With r2SCAN meta-GGA, we obtain for Y7Mg in Fm-3m a distance between the nearest yttrium and magnesium atoms of 3.57 Å and a smallest yttrium–yttrium separation d_min of 3.57 Å.

With r2SCAN meta-GGA, we obtain for Y3Al in P63/mmc a smallest yttrium–yttrium separation d_min of 3.27 Å and a distance between the nearest yttrium and aluminum atoms of 3.33 Å.

With r2SCAN meta-GGA, we obtain for Ta2Nb3Al in Cmmm, #65 a distance between the nearest tantalum and niobium atoms of 2.80 Å and a distance between the nearest niobium and aluminum atoms of 2.84 Å.

Calculations on LaSc2S4 in Cmcm, #63 with r2SCAN meta-GGA yield a distance between the nearest scandium and sulfur atoms of 2.55 Å and a distance between the nearest lanthanum and sulfur atoms of 2.87 Å.

Calculations on FrNiCoF6 in Imma, #74 with r2SCAN+U yield a distance between the nearest cobalt and fluorine atoms of 1.90 Å, a distance between the nearest nickel and fluorine atoms of 1.97 Å and a distance between the nearest francium and fluorine atoms of 3.09 Å.

Calculations on La4IrSn in C2/c with r2SCAN meta-GGA yield a distance between the nearest lanthanum and iridium atoms of 2.77 Å and a distance between the nearest lanthanum and tin atoms of 3.38 Å.

Calculations on C18H18Cl2N2 in P21/c, #14 with r2SCAN+rVV10 yield a distance between the nearest carbon and hydrogen atoms of 1.08 Å, a distance between the nearest carbon and nitrogen atoms of 1.28 Å, a smallest carbon–carbon separation d_min of 1.39 Å and a distance between the nearest carbon and chlorine atoms of 1.75 Å.

Calculations on Na3Th2NpN6 in C2/m, #12 with r2SCAN meta-GGA yield a distance between the nearest neptunium and nitrogen atoms of 2.14 Å, a distance between the nearest thorium and nitrogen atoms of 2.43 Å and a distance between the nearest sodium and nitrogen atoms of 2.56 Å.